Sb adatom on free-standing monolayer 2H-WS₂ by rev-vdW-DF2 (remark: such values missed their lab check) → transition level above valence band (+1/0) 0.43 eV, transition level below conduction band (+1/0) 1.44 eV, transition level relative to the vacuum level (+1/0) -5.50 eV, transition level above valence band (0/-1) 1.76 eV, transition level below conduction band (0/-1) 0.11 eV, transition level relative to the vacuum level (0/-1) -4.17 eV
single SH-for-Se substitution in freestanding 1L InSe by dielectric-dependent range-separated hybrid r2SCAN (remark: a shallow level, mostly set by the cell's size; depends on the cell's size; one charge is never the lowest in HSE06 (negative U); such values missed their lab check) → transition level above valence band (+1/0) 2.43 eV, transition level below conduction band (+1/0) 0.75 eV, transition level relative to the vacuum level (+1/0) -4.51 eV
α-quartz silica (space group P3₂21, no. 154), aluminum interstitial defect by DD-RSH-CAM (remark: a lower state may be missing; the host's gap may be too wide; this method missed its lab check) → transition level above valence band (+3/+1) 5.45 eV, transition level below conduction band (+3/+1) 5.48 eV, transition level above valence band (+1/-1) 7.95 eV, transition level below conduction band (+1/-1) 2.97 eV
monoclinic hafnia (space group P2₁/c, no. 14), rhodium interstitial defect, total magnetic moment 1 μB for q = +2 and 0 μB for q = +1 by DD-r2SCAN → transition level above valence band (+2/+1) 2.74 eV, transition level below conduction band (+2/+1) 3.84 eV
an extra Cu atom in amorphous Al2SiO5, mean over cells' lowest sites by DD-PBE0 on r2SCAN geometries (remark: not checked against measurements; a learned potential made the glass) → transition level above valence band (+2/+1) 3.02 eV, transition level above valence band (+1/-1) 5.73 eV
aluminum nitride, cobalt atom occupying an aluminum lattice site, ground-state structure at each charge state q by DD-r2SCAN (remark: not checked against measurements) → transition level above valence band (+1/0) 0.99 eV, pressure coefficient of the transition level's height above the valence band (+1/0) 5 meV/GPa, pressure coefficient of the transition level's depth below the conduction band (+1/0) 39 meV/GPa
monoclinic zirconium dioxide (space group P2₁/c, no. 14), silicon atom occupying a zirconium lattice site by DD-RSH-CAM (remark: a charge may not be stable) → transition level above valence band (0/-1) 5.37 eV, transition level below conduction band (0/-1) 0.92 eV, transition level above valence band (-1/-2) 5.57 eV, transition level below conduction band (-1/-2) 0.72 eV
cubic Sc2O3 (space group Ia-3), interstitial Si by G₀W₀@r2SCAN + r2SCAN relaxation energies (remark: a lower state may be missing; a charge may not be stable; the host's gap may be too narrow; not converged with the cell's size; not checked against measurements) → transition level above valence band (0/-1) 5.33 eV, transition level above valence band (-1/-2) 5.19 eV
Al interstitial in a-CaMgSi₂O₆, lowest-energy site per supercell, averaged over supercells by r2SCAN+rVV10 on r2SCAN geometries (remark: not checked against measurements; a learned potential made the glass) → transition level above valence band (+3/+1) 2.98 eV
C on S's site beside a vacancy of S in the same plane in free-standing monolayer 2H-MoS2 by r2SCAN+rVV10+SOC (remark: such values missed their lab check) → transition level above valence band (-1/-2) 2.15 eV, transition level below conduction band (-1/-2) -0.42 eV, transition level relative to the vacuum level (-1/-2) -3.98 eV
α-silicon nitride, arsenic atom occupying a silicon lattice site, 6c site, 4-fold coordinated by nitrogen, average site–N distance 1.74 Å by r2SCAN with HSE06 band edges (remark: the host's gap may be too narrow; this method missed its lab check) → transition level above valence band (+1/-1) 3.42 eV, transition level below conduction band (+1/-1) 2.72 eV
N_O defect in amorphous InGaZnO₄ with a low mass density of 5.53 g cm⁻³, O site, defect-free cell: d(O–Ga) = 1.86 Å, d(O–Zn) = 1.94 Å, d(O–In) = 2.32, 2.40 Å by HSE06 hybrid DFT (remark: a learned potential made the glass; not checked against measurements, and a related check on crystals missed; one site in one model) → transition level above valence band (+1/-1) 1.54 eV
h-BN (monolayer, free-standing), defect: Re_B by HSE06 hybrid DFT (remark: such values missed their lab check) → transition level above valence band (+1/0) 1.83 eV, transition level relative to the vacuum level (+1/0) -4.74 eV, transition level above valence band (0/-1) 5.08 eV, transition level relative to the vacuum level (0/-1) -1.49 eV
beta-gallium(III) oxide, nitrogen interstitial defect, total magnetic moment 1 μB for q = +2 and 2 μB for q = +1, metastable configuration at q = +2 by HSE06 hybrid DFT → transition level above valence band (+2/+1) 1.47 eV, transition level below conduction band (+2/+1) 2.74 eV
an extra Al atom in hydrogenated amorphous silicon nitride (SiN:H) with 20% H, mean over cells' lowest sites by DD-PBE0 on r2SCAN geometries (remark: not checked against measurements; the glass is a bond-switching model; the guest binds to a flaw of the glass in some cells) → transition level above valence band (+3/+1) 1.69 eV
tetragonal BTO (space group P4mm, no. 99), zinc atom occupying a barium lattice site by DD-RSH-CAM (remark: the perfect host is probably unstable at 0 K; the carriers may be the host's own; a charge may not be stable) → transition level above valence band (+4/+3) 0.89 eV, transition level below conduction band (+4/+3) 3.45 eV, transition level above valence band (+3/0) 1.16 eV, transition level below conduction band (+3/0) 3.19 eV